Q: What does r2SCAN on HSE06 geometries give for titanium incorporated on the gallium sublattice neighboring aluminum incorporated on the gallium sublattice in beta-gallium sesquioxide (charge 0, spin 1/2, on the Ga site with 6 O at a mean 2.00 Å and the Ga site with 6 O at a mean 2.00 Å, about C1 symmetry, nucleus: Ti with 6 O at 1.96 to 2.15 Å, part of the defect and with the most spin) (remark: transition-metal guests' couplings missed their lab check; the orbital term is left out, and may be large; in a test radical the isotropic part was over 25% off the all-electron value)?
A: The ⁴⁷Ti anisotropic hyperfine coupling b (A∥ = a + 2b) is 15.7 MHz.

Task: estimate the RPBE//rev-vdW-DF2 result for SiCl$_4$ on Co/Si-terminated CoSi(100) with 6.8 preadsorbed Cl atoms/nm² (supercell area of 1.17 nm²) (remark: the same calculation in rev-vdW-DF2 missed its lab check on clean surfaces; it binds differently on the clean surface).
Answer: shift in adsorption energy vs. the clean surface (positive if weaker) 0.02 eV

Task: estimate the PBEsol on HSE06 geometries result for substitutional tin neighboring substitutional gold in c-elemental silicon (charge +1, spin 1, about C3v symmetry, nucleus: Si with 4 Si at 2.34 to 2.36 Å, 3.91 Å from the atom with the most spin, mean of 6 alike) (remark: the ground state is unsure; the isotropic part lacks core polarization).
Answer: Fermi-contact hyperfine coupling a for silicon-29 -3.61 MHz and b(²⁹Si) (A∥ = a + 2b) -1.82 MHz

Q: What does r2SCAN on PBEsol geometries give for randomly placed Ag atoms on Al sites in Al3Sc (space group Pm-3m) (5.8 per 100 lattice sites, or 8% of the Al sites)?
A: The approx. Sc share of PDOS(E$_F$) is 68 %, the approx. Al share of PDOS(E$_F$) is 25 % and the approx. Ag share of PDOS(E$_F$) is 7 %.